Simulation summary

| formula | theory | remark | enthalpic barrier at 298 K from infinitely separated reactants along the singlet reaction path [kJ/mol] |
|---|---|---|---|
| the gas-phase ligand exchange WH2Cp2 + AlCl3 → WHCp2Cl + AlHCl2 | PBE0-D3(BJ)//ωB97X-D3(BJ) | not checked against measurements; the saddle lies below the separated products | 29.7 |